Simulation summary

Crystal & Symmetry & System & Functional & Remark & Result \\
\hline
MoOBr adsorbed on Si-terminated Mo3Si(110) & - & - & RPBE//rev-vdW-DF2 & the same calculation in rev-vdW-DF2 missed its lab check & surface binding energy of the adsorbate, E$_{b}$ (negative if bound) -3.97 eV; formation energy referenced to solid Mo and gas-phase HBr, H$_{2}$O and H$_{2}$ -1.30 eV \\
reaction RhCp(CO)2* → Rh(CO)2* + (Cp)* on Rh(111) precovered with 10.2 O per nm² & - & slab cell with a surface area of 1.57 nm² & r2SCAN+rVV10//rev-vdW-DF2 & the same calculation in rev-vdW-DF2 missed its lab check on clean surfaces' barriers; the barrier may be far too high, as the path may not begin at the reactant's lowest pose; DFT didn't follow the whole path; the slab's lower magnetic state isn't used & activation energy from the adsorbed reactant 2.44 eV; energy of the activated complex relative to the reactant in the gas phase -0.55 eV \\
unsupported (111) nanosheet comprising 5 cationic layers of orthorhombic Pbcn-Hf$_{0.5}$Zr$_{0.5}$O$_{2}$ & - & indexed using lattice parameters 4.9, 5.7 and 5.2 Å, alternating planes of hafnium and zirconium, uptake of 4 H$_{2}$O per 48 Å² cell on each face & one-shot HSE06 on r2SCAN+rVV10 orbitals and geometries & not checked against measurements; some molecules are loosely bound and turn easily; sensitive to the arrangement of H; the k-mesh can miss a band edge & bulk-referenced EA on the higher-vacuum-level side of the slab 1.75 eV; electron affinity (EA) based on the bulk conduction band edge, on the side where the vacuum level is lower 1.00 eV \\
amorphous In-Ga-Zn oxide (In:Ga:Zn = 4:2:3) & - & O atom (bonded to 2 In and 1 Zn at 1.89 to 2.07 Å), defect-free, quenched sample 3 & LAK on r2SCAN geometries & such values missed their lab check; a learned potential made the glass & ¹⁷O quadrupole coupling constant (C_Q) 4.89 MHz \\
monoclinic ZrO2 & P21/c & interstitial C, charge +1, spin 1/2, about C1 symmetry, nucleus: Zr with 7 O at 2.08 to 2.24 Å and 1 C at 2.39 Å, 2.39 Å from the atom with the most spin & PBEsol on HSE06 geometries & this charge is never the stable one; the isotropic part lacks core polarization & b(⁹¹Zr) (axial hf coupling, A∥ = a + 2b) -6.30 MHz \\
wurtzite ZnO & P6$_{3}$mc, #186 & substitutional Cd on the Zn site (Cd$_\text{Zn}$), defect charge q = 0, orientation-averaged & r2SCAN + T-matrix and Boltzmann transport & this method missed its lab check & critical defect concentration for a 10% drop in κ$_{L}$ at 300 K 1.6e+19 cm⁻³; critical defect concentration for a 50% drop in κ$_{L}$ at 300 K 3.8e+20 cm⁻³ \\
Lu$_{4}$PdGa$_{12}$ & Im$\bar{3}$m, #229 & r2SCAN-optimized geometry & r2SCAN + Boltzmann transport with a constant mean free path & this method missed its lab check; the bands' parts of the mean Hall coefficient nearly cancel, so unequal scattering could change even its sign & apparent carrier density 1/(e·abs(⟨R$_{H}$⟩)) at 295 K 1.73 ×10²² cm⁻³; Hall mobility per nm of mean free path at 295 K 1.26 cm2/V·s \\
otherwise H-terminated Ge(110) & - & band of the bend of H bonded to Ge and Si (the higher in wavenumber of 2 such; one mode per cell) at the reacting site after the step SiH3* → SiH* + H2(g) (at two bonded surface atoms (Ge-SiH3 and Ge-H)), 1.4 nm² per periodic cell & r2SCAN+rVV10 & not checked against measurements; this method's intensities are noisy on Si and Ge, and weak ones by twofold or more; the product may have lower forms & I$_{IR}$ per cell (E ⊥ surface) 0.2 km/mol \\
Br–H bond cleavage in adsorbed HBr on Mo(110), leaving Br* and H* & - & - & harmonic transition-state theory on optB88-vdW//rev-vdW-DF2 & the same calculation in rev-vdW-DF2 missed its lab check on barriers; the saddle is mainly another motion than the bond's breaking & log10 of the rate constant of the forward reaction in s⁻¹ at 200 °C 12.8; log10 of the rate constant of the forward reaction in s⁻¹ at 300 °C 13.0; log10 of the rate constant of the forward reaction in s⁻¹ at 400 °C 13.1; log10 of the reverse rate constant in s⁻¹ at 300 °C, per site at unit coverages -8.6; log10 of the fraction of gas-phase collisions with the surface that lead to reaction at 300 °C 0.0 \\
amorphous InGaZnO$_{4}$ & - & In atom (neighbours O at 2.08, 2.10, 2.16, 2.20 and 2.25 Å; nearest metal Ga at 2.92 Å; 5.0 Å from the defect) at an O vacancy (charge +1; the missing O was bonded to 3 In; nearest metals In at 1.9 Å, In at 2.0 Å, In at 2.2 Å, Zn at 3.1 Å and In at 3.2 Å) & LAK on r2SCAN geometries & a learned potential made the glass; it may ionize in a larger cell; this form is never the stable one in HSE06 & s-orbital spin population in the atom's PAW sphere 0.004 electrons; n$_{p}$↑ − n$_{p}$↓ within the atomic PAW sphere 0.002 electrons; on-site d spin population (PAW sphere) 0.000 electrons \\
β-Si$_{3}$N$_{4}$ & P6$_{3}$/m, #176 & pair made of substitutional B on the Si site and substitutional C on the N site (B$_\text{Si}$–C$_\text{N}$), charge +1, spin 1/2, on the N site with 3 Si at a mean 1.73 Å, about C1 symmetry, nucleus: Si with 4 N at 1.70 to 1.90 Å, 2.71 Å from the atom with the most spin & r2SCAN on HSE06 geometries & the isotropic part lacks core polarization & isotropic part of the ²⁹Si hyperfine tensor -11.4 MHz; b(²⁹Si) (A∥ = a + 2b) -0.66 MHz \\
Ru(0001), with a quarter layer of O in hcp hollows (2×2) & - & reaction H2O → OH* + H* (dissociative adsorption), 1.01 nm² cell & rev-vdW-DF2//r2SCAN+rVV10 & r2SCAN+rVV10 missed its lab check on barriers & surface reaction barrier from the adsorbed reactant, E$_{act}$ 0.72 eV; ΔE$_{TS}$ with reactants at infinite separation as reference -0.12 eV; activation energy of the reverse reaction 0.01 eV \\
non-polar orthorhombic (Pbcn) Hf0.5Zr0.5O2 with Gd on 3.12% of the cation sites and F on 1.56% of the anion sites & - & stress-free, one quasi-random Zr16Hf15GdO63F cell & PBEsol & not checked against measurements & shortest cell edge in the pseudocubic setting 4.970 angstrom; intermediate pseudo-cubic cell parameter 5.203 angstrom; longest pseudocubic lattice parameter 5.684 angstrom \\
sulfur at the coincidence-lattice interface of ruthenium (0001) with the titanium-terminated (111) face of TiN & - & solute coverage 1 atom per 1.01 nm², 16:13 coincidence cell, 13.9° rotation, TiN strained 0.3% and 0.3% & r2SCAN & not checked against measurements; an idealized interface, with no sites tried inside the TiN; the conductor would break within itself first & ΔE$_{seg}$ (free surface) for a solute moving from a bulk Ru substitutional site onto the TiN fracture surface, negative if bound -5.72 eV \\
AgSbTe$_{2}$ & P4/mmm, #123 & r2SCAN-optimized geometry & r2SCAN + spin-orbit coupling + Boltzmann transport with a constant mean free path & not checked against measurements; without dispersion, so weakly bound layers or chains may lie too far apart; the lattice has imaginary phonons at 295 K in one or more functionals & orbital MR (B ⊥ I, Bλ = 100 T nm, three-axis average) 5.6 %; orbital MR (B ⊥ I, Bλ = 1000 T nm, three-axis average) 190 %; orbital LMR at B × MFP = 100 T nm (mean of three axes) 2.0 %; orbital LMR at B × MFP = 1000 T nm (mean of three axes) 38 % \\
(111) slab in vacuum with 5 cation layers cut from bulk rhombohedral HfO$_{2}$ (space group R3) & - & indexed on a 5.1 × 5.1 × 5.1 Å cell, in-plane lattice relaxed, with areas as cut, bare, faces named by its polarization as cut & r2SCAN+rVV10 & not checked against measurements; the film left that phase as it relaxed, and what it became depends on the search & mean d(M–O_2c) at the P⁻ surface 1.98 angstrom; mean Bader charge on O atoms coordinated to 2 cations on the negatively poled surface -1.25 e; mean d(M–O_3c) at the P⁻ surface 2.12 angstrom; mean Bader charge on O atoms coordinated to 3 cations on the negatively poled surface -1.33 e; mean d(M–O_4c) at the P⁻ surface 2.18 angstrom; mean Bader charge on O atoms coordinated to 4 cations on the negatively poled surface -1.33 e \\
TiN & Fm-3m & in biaxial tension in (111), equal strains in the plane, free along its normal & RPBE & past the first instability in r2SCAN & mean in-plane Cauchy stress at a biaxial strain of 10% 38.4 GPa; mean in-plane Cauchy stress at a biaxial strain of 12% 42.8 GPa; mean in-plane Cauchy stress at a biaxial strain of 14% 46.3 GPa; mean in-plane Cauchy stress at a biaxial strain of 16% 48.8 GPa; mean in-plane Cauchy stress at a biaxial strain of 18% 49.9 GPa; mean in-plane Cauchy stress at a biaxial strain of 19% 49.6 GPa \\
Cu & Fm$\bar{3}$m, #225 & Cu-site Ni at the (111) ESF & r2SCAN & this method missed its lab check & Δγ per 1% of sites (dilute random solution estimate) 1.9 mJ/m² \\
an isolated pair of neutral S and Br atoms & - & lowest electronic state found, relative to the separate atoms & scalar-relativistic LDA & not checked against measurements & interatomic potential energy U(r) at r = 1.8 Å -2.186 eV; interatomic potential energy U(r) at r = 2 Å -3.593 eV \\
β-Ga2O3 & C2/m & C on O's site, on the O site with 3 Ga neighbours at a mean 1.87 Å, net spin 1 μB at charge +1 and 0 μB at charge 0 & HISS & one charge is never the lowest (negative U); such barriers missed their lab check, and real ones can be far lower & classical barrier to electron trapping by the defect in charge state +1, from configuration-coordinate curves 0.19 eV; activation barrier for capture of an electron at charge +1, Marcus model 0.26 eV \\
CH2NH adsorbed on W(110) & - & - & rev-vdW-DF2 & - & d$_{min}$(C–W), adsorbate C to surface W 2.27 angstrom; d$_{min}$(H–W), adsorbate H to surface W 2.08 angstrom; d$_{min}$(N–W), adsorbate N to surface W 2.12 angstrom; longest C-H bond length in the adsorbate 1.16 angstrom; C–N bond distance in the adsorbate 1.47 angstrom; N–H bond distance in the adsorbate 1.02 angstrom \\
α-cristobalite SiO2(101) with 4.9 single silanols per nm² & - & Hf atom (in a molecule with no bond to the surface; bonded to O and 11 C) of intact adsorbed Hf(MeCp)2Me(OMe), coverage 0.61 per nm² & r2SCAN ΔSCF on r2SCAN+rVV10 geometries & its lab check passed, but had no case like this; its calibration, in a metal, may not carry over; less sure for a transition metal in a compound & Hf 4f7/2 BE (vs. E$_{vac}$ of the adsorbate-free surface, one-point calibration to experiment) 21.17 eV \\
Sc2Pt3Si2 & Pbam & r2SCAN structure, axes c < a < b & LAK + Boltzmann transport with a constant mean free path & the same calculation in r2SCAN missed its lab check; the mean Hall coefficient's sign depends on the scattering that is assumed; so anisotropic that a polycrystal's value can lie far from the mean & ordinary R$_{H}$ (B ∥ a, B → 0, 295 K) 22.1 ×10⁻¹⁰ m³/C; normal Hall coefficient at 295 K (low field along b, negative for n-type conduction) -20.0 ×10⁻¹⁰ m³/C; initial slope dρ_H/dB of the ordinary Hall resistivity at 295 K for B ∥ c (negative if electron-like) -15.8 ×10⁻¹⁰ m³/C; orientationally averaged weak-field ordinary Hall coefficient at 295 K -4.58 ×10⁻¹⁰ m³/C \\
hexagonal GaN & - & substitutional Fe on the Ga site (Fe$_\text{Ga}$), charge 0, spin 5/2, about C3v symmetry, nucleus: Ga with 4 N at 1.95 Å, 3.18 Å from the atom with the most spin, mean of 3 alike & HSE06 & the isotropic part lacks core polarization & ⁶⁹Ga principal hyperfine coupling constant (smallest in magnitude) 2.95 MHz; intermediate-magnitude principal value of the ⁶⁹Ga hyperfine tensor 3.68 MHz; ⁶⁹Ga principal hyperfine coupling constant (largest in magnitude) 6.35 MHz \\